Calculated properties

| Formula | System | Functional | Remark | Electron affinity χ [eV] |
|---|---|---|---|---|
| PtO2 | sheet, two layers, turned 180°, O over O | rSCAN | - | 5.56 |
| WSe2 | 2D sheet, parallel bilayer, Se-on-W stacking | rev-vdW-DF2 | doubtful | 3.90 |
| ordered In0.5Ga0.5S | 2D sheet, parallel bilayer, S-on-In stacking | hybrid DFT (HSE06) | doubtful | 4.42 |
| MoTe2 | 2D sheet, two monolayers in the same orientation, tellurium above tellurium | DFT (PBE) | - | 3.75 |
| MoS2 | 2D sheet, 2L, θ = 180°, S atop S | rev-vdW-DF2 | - | 4.37 |
| WS2 | 2D sheet | PBE+D3(BJ) | - | 3.77 |
| WSSe | 2D sheet, bilayer, parallel stacking, S above a hollow site | r2SCAN+D3(BJ)+SOC | doubtful | 3.44 |
| ZrS2 | 2D sheet, parallel bilayer, S-on-Zr stacking | PBE+rVV10L | - | 5.48 |
| WSeTe | 2D sheet, 180°-twisted bilayer with Se in the hollow position | LAK | doubtful | 2.93 |
| SnS2 | 2D sheet, 2L, θ = 180°, S atop S | DFT (LDA) | - | 5.48 |
| ordered In0.5Ga0.5S0.5Te0.5 | 2D sheet | PBE+D3(BJ) | doubtful | 3.67 |
| ordered In0.5Ga0.5S0.5Se0.5 | 2D sheet, bilayer, parallel stacking, S above a hollow site | HSE06@PBE | doubtful | 3.75 |
| GaSe | 2D sheet, 2L, θ = 180°, Se atop Ga | r2SCAN+D3(BJ) | - | 3.78 |
| MoSe2 | 2D sheet, 2L, θ = 180°, Se atop Mo | PBE+D3(BJ) | - | 3.96 |
| WO2 | 2D sheet, 2L, θ = 180°, O atop O | DFT (PBE) | - | 5.09 |
| ordered In0.5Ga0.5Te | 2D sheet, bilayer, parallel stacking, Te above a hollow site | PBEsol+D3(BJ) | doubtful | 3.85 |
| CdF2 | 2D sheet, 2L, θ = 180°, F atop Cd | hybrid DFT (HSE06) | doubtful | 4.70 |
| SnBiSbS4 | 2D sheet | DFT (PBE) | doubtful | 5.15 |
| WSTe | 2D sheet | r2SCAN+D3(BJ) | doubtful | 3.07 |
| Bi2Se2Te | 2D sheet, 2L, θ = 180°, Se atop Se | DFT (LDA) | - | 5.06 |
| BiSbSe2Te | 2D sheet | PBEsol+D3(BJ) | - | 4.59 |
| CdInAlS4 | 2D sheet, two monolayers in the same orientation, sulfur above sulfur | RPBE+D3 | doubtful | 3.93 |
| HfSSe | sheet, two layers, turned 180°, S over S | PBE+D3(BJ) | - | 5.04 |
| PbCl2 | 2D sheet, 2L, θ = 180°, Cl atop Cl | DFT (r2SCAN) | - | 4.17 |